DFT results

| Formula | Space group | System | Functional | Close anti-site pair energy [eV] |
|---|---|---|---|---|
| NiVO4 | C2/m | Ni and V on each other's sites, charge: 0 | r²SCAN+U | 1.25 |